Calculations on NbCo2Ni2Ag in Imm2 with GGA-PBEsol yield a ΔE_mix vs. F-43m NbCo4Ag and F-43m NbNi4Ag of 12.78 meV per atom, an arithmetic mean of the Voigt and Reuss shear moduli of 107.0 GPa, a Young's modulus (Voigt–Reuss–Hill average) of 276.5 GPa, an ω_max(Γ) of the simulation cell of 400.8 cm^-1, a Hill-averaged Poisson ratio of 0.292 and a v_L (polycrystal) of 6.071 km s⁻¹.